Within LAK on r²SCAN geometries, a Zn atom (neighbours O at 1.97, 1.98, 2.16 and 2.33 Å; H at 1.68 Å; nearest metal Zn at 2.85 Å; 1.68 Å from the defect) at interstitial H (charge -1; as H on metal; nearest metals Zn at 1.7 Å, Zn at 1.9 Å, Zn at 2.1 Å, Ga at 2.7 Å and Zn at 2.7 Å) in reduced-density amorphous InGaZnO4 (ρ = 5.53 g cm⁻³) (remark: such values missed their lab check; a learned potential made the glass; usually not the lowest form at this charge) is found to have a ⁶⁷Zn quadrupolar coupling constant C_Q of 15.5 MHz and an asymmetry parameter of the nuclear quadrupole interaction of 0.68.